compound; system; functional; remark; vertical level above valence band of SnO (charge +1 to 0) [eV]; relaxation energy after the vertical transition (charge +1 to 0) [eV]; vertical level above valence band of SnO (charge 0 to +1) [eV]; relaxation energy after the vertical transition (charge 0 to +1) [eV]; mass-weighted displacement ΔQ between the charge states (+1/0) [amu^½ Å]
an O vacancy near the interface of amorphous Al2O3 on SnO(001); 2.8 Å into the SnO from interface 2, at a site bonded to 4 Sn; HSE06+D3(BJ); "one site in one model; one charge is only metastable; this method missed its lab check"; 0.44; 0.44; -0.36; 0.36; 4.2